DFT results

We ran DFT (PBEsol) on orthorhombic AlCoCuNi [Pmmm] and found that its total magnetic moment per atom is 0.18 μ_B/atom.